We ran LAK on r2SCAN geometries on a Ga atom (bonded to 4 O; 3.53 Å from the defect) at an O vacancy holding one H (charge +1; as H on metal; the missing O was bonded to 1 In, 2 Ga and 1 Zn; nearest metals Ga at 1.9 Å, Ga at 2.2 Å, In at 2.3 Å, Zn at 2.5 Å and Ga at 3.0 Å) in InGaZnO4 in a low-density amorphous state at 4.75 g/cm³ (remark: such values missed their lab check; a learned potential made the glass) and found that its quadrupole coupling C_Q of ⁷¹Ga is 10.2 MHz.